DFT results

| Formula | Symmetry | Case | Method | Remark | Result | experimental value |
|---|---|---|---|---|---|---|
| hafnium titanium niobium nitride HfTiNbN3 | I4mm | +0.5% [110] uniaxial strain | DFT-PBEsol | - | mean transverse strain -0.089 % | - |
| monoclinic WP2 | - | -0.75% [100] uniaxial strain | PET-OMat-S (machine-learned potential) | - | energy relative to the unstrained cell 0.766 meV/atom; uniaxial stress, positive in tension -2.246 GPa | - |
| lead scandium titanium oxide PbSc2TiO6 | R32 | - | DFT-PBE | - | volume 13.1 Å³/atom | - |
| MoN | P63mc | started as wurtzite | DFT-PBEsol | - | energy of formation -0.29 eV/atom | MoN (phase not stated): formation enthalpy -70 kJ/mol |
| Au-Ag-In-Bi compound AuAg7InBi | Pm | - | LAK | - | energy of formation 0.04 eV/atom | - |
| Ni2In-type Fe2Ge | - | - | DFT (LDA) | - | net moment 1.07 μB/atom | - |
| magnesium zinc oxide Mg3ZnO4 | Cmmm | - | MACE-MPA-0 (machine-learned potential) | without LO-TO splitting | top optical phonon 534 cm-1 | - |
| cobalt nickel silicide Co2Ni3Si10 | Immm | - | DFT-PBEsol | - | volume 12.7 Å³/atom | - |
| TiPbO2Se | P4/mmm | - | RPBE | - | volume 17.5 Å³/atom | - |
| sodium chromium iron oxide Na2CrFeO4 | Imma | - | DFT-r2SCAN | - | largest spin moment on one atom 4.100 μB | - |
| GePb7 | P-43m | - | DFT-PBEsol | - | energy of formation 0.30 eV/atom | - |
| CaRb2H2Cl2 | P4/mmm | - | DFT (LDA) | - | mean electron mass 0.80 m_e | - |